WC gives SrCa3Sn2O8 [Amm2] a mean electron effective mass of 0.36 electron masses.

HSE gives ZrGeO4 [P4/nbm] a mean electron effective mass of 1.12 electron masses.

optPBE-vdW gives Ga3Al2P3Sb2 [Imm2] a mean electron effective mass of 0.32 electron masses.

r²SCAN predicts that RbClF [I4/mmm] has a mean electron effective mass of 1.77 electron masses.